First-principles data

Compound  System  Method  Remark  Result
H–Si(100)(2×1) with one Si–H bond per dimer atom  Cl atom (in Cl2HMoO; bonded to Mo; one of 2 alike) of reacted MoO2Cl2 (split into Cl2HMoO (with H from the slab, on Si) and O (on Si)), adsorption density 0.85 nm⁻²  r2SCAN+rVV10  other products may be lower  Cl–Mo bond length 2.27 Å; height above the topmost non-hydrogen atom of the adsorbate-free surface 3.2 Å
the gas-phase dissociation Si(OMe)2(OEt) → Si(OMe)2 + OEt  -  B2GP-PLYP-D3(BJ)//ωB97X-D3(BJ)  not checked against measurements; a structure keeps a stray imaginary mode  BDE at 0 K 2.84 eV
decomposition of adsorbed CHC(CH)O to adsorbed CHCO and adsorbed CH on the Ru(10-15) surface  -  r2SCAN+rVV10//rev-vdW-DF2  the same calculation in rev-vdW-DF2 missed its lab check  activation energy (Ea) relative to the adsorbed reactant state 1.00 eV
amorphous InGaZnO4 of low density (5.53 g/cm³)  Ga atom (bonded to 4 O; 2.92 Å from the defect) at an O vacancy (charge 0; the missing O was bonded to 2 In and 1 Ga; nearest metals Ga at 1.8 Å, In at 1.8 Å, In at 2.7 Å, Ga at 2.9 Å and Zn at 3.3 Å)  DFT (r2SCAN)  such values missed their lab check; a learned potential made the glass  ⁷¹Ga quadrupolar coupling constant C_Q 13.0 MHz; quadrupolar asymmetry 0.66
IrH(CO)4 + 1,3-CHD thermal ALD of Ir on an Ir(111) substrate  doses: 10 Pa for 2 s then 100 Pa for 10 s, with 5 s purges, chd: 1,3-cyclohexadiene  a mean-field microkinetic model on RPBE//rev-vdW-DF2 (worse than guessing on published processes)  this model missed its lab check; the model has no sink for the precursor's carbon, so any that stays limits growth; unlimited, CVD-like growth from an endless supply of gas, with solid C favoured  net Ir loading per cycle at T = 200 °C 2100 atoms/nm²; net Ir loading per cycle at T = 300 °C 120000 atoms/nm²
alpha-aluminium oxide  interstitial F atom  DD-RSH-CAM  a lower state may be missing; this method missed its lab check  lowest stable charge state -1 e
gas-phase dissociative ionization e⁻ + GaH2(SiMe3) → GaH2 + SiMe3⁺ + 2 e⁻  -  ωB97M-V//ωB97X-D3(BJ)  not checked against measurements  minimum energy thermochemically required for the reaction at 0 K 9.03 eV
amorphous In-Ga-Zn oxide (In:Ga:Zn = 2:1:1)  In atom (bonded to 4 O; 3.84 Å from the defect) at an O vacancy (charge 0; the missing O was bonded to 3 In; nearest metals In at 1.7 Å, In at 1.9 Å, In at 2.3 Å, In at 3.1 Å and Ga at 3.3 Å)  DFT (r2SCAN)  not checked against measurements; a learned potential made the glass; with the core hole its sign may differ  initial-state chemical shift of the In 1s binding energy from its mean in the defect-free film 0.35 eV; initial-state ΔBE(In 1s) vs. the same atom without the defect 0.17 eV